Computed values

compound & symmetry & system & theory & remark & result \\
\hline
monoclinic BiNbO$_{4}$ & C2/c & gap: HSE06, wavelength: 450, thickness: 500 & r²SCAN with independent particles and HSE06's gap, where absorption reaches 1 per μm & by direct transitions alone, 0.10 eV above the indirect gap & photon energy at α = 1 × 10⁴ cm⁻¹ 3.81 eV \\
rhombohedral Y$_{4}$Ni$_{3}$ZrO$_{14}$ & R-3m & temperature: 300, grain: 50, mass of: Y, mass: 44.0 & Boltzmann equation in PET-MAD, on a structure that the potential relaxed and DFT didn't, with Y's mass set to 44 & - & direction-averaged κ$_{L}$ (50 nm grains, 300 K, MLIP phonon BTE, one element's mass altered) 2.74 W/m-K \\
hexagonal Ga$_{3}$O$_{3}$(BO$_{3}$) & P6$_{3}$/m & - & DFT (r2SCAN) & - & magnetic moment 0.00 μB per atom \\
cubic Tl$_{3}$BiO$_{3}$ & P2$_{1}$3 & (201)-oriented surface & DFT (r2SCAN) & perhaps lowered by a distortion & E$_{surf}$ 0.21 J m-2 \\
Bi2Se2S & Pnma & - & strained cells' stresses (r²SCAN+rVV10) & - & AMSET input longitudinal modulus 57 GPa \\
tetragonal ZnBe$_{2}$Te$_{3}$ & I-4m2 & - & hybrid DFT (HSE06) & - & theoretical band gap 2.66 eV \\
rhombohedral LaFe$_{6}$Pt$_{2}$InSb$_{24}$ & R-3 & (10-11)-oriented surface, no spin & DFT (r2SCAN) & may be polar & E$_{surf}$ 0.85 J m-2 \\
cubic Dy$_{12}$Pb$_{4}$B$_{3}$C & Im-3m & (411)-oriented surface & DFT (r2SCAN) & - & E$_{surf}$ 1.36 J m-2 \\
orthorhombic KCaTa$_{2}$O$_{6}$ & Pmn2$_{1}$ & - & r²SCAN, for the best-conducting or the mean polarisation & - & lowest plasmon energy for the most conductive or the average polarisation 1.84 eV \\
Mg8Se2S13 & R3 & - & hybrid DFT (HSE06) & - & enthalpy of formation -1.02 eV/atom \\
monoclinic Cu$_{2}$NiTiO$_{4}$ & P2/c & - & r²SCAN+U & - & magnetic moment 0.00 μB per atom \\
In5Se2S4 & R-3m & - & r²SCAN+rVV10 & - & middle principal plasma frequency normalised by the highest 1; solar absorption efficiency of a flat surface 65 %; luminous transmittance in daylight (200 nm film) 0.00 %; plasmonic figure of merit −ε′/ε″ at 555 nm 0.00; reflectivity R(λ = 555 nm) 27 %; polarised reflectance contrast ΔR at 555 nm 3 points \\